1. CsIr2B2 in I4/mmm: r2SCAN+rVV10 V/N 20 Å^3/atom